Calculated properties

compound	space group	case	method	computed widest gap near the Fermi level [eV]	computed gap between filled and empty levels [eV]
Cd2HgMg2Te5	C2	neutral antisite Te on the Cd sublattice, supercell of 30 atoms	hybrid DFT (HSE06)	1.589	1.589
BaHf2O6Pb	Amm2	Zr replacing Hf, 1 out of 6	DFT (r2SCAN)	4.244	4.244